Simulation summary

Calculations on MgW2O6 (Pmn2_1) with r²SCAN+U yield a net spin moment of 0.00 μ_B/atom.